compound & symmetry & case & theory & ground-state Bader charge of W [e] & shift in the QTAIM atomic charge of W from its value in the defect-free crystal [e] \\
\hline
2H-WS$_{2}$ & P6$_{3}$/mmc, hexagonal & defect pair of a Ta-on-W substitution and a W-site vacancy, 2H polytype, at the measured lattice, charge -1, atom: W with 6 S at 2.40 to 2.41 Å, 3.2 Å from the defect & r²SCAN & 1.33 & -0.03 \\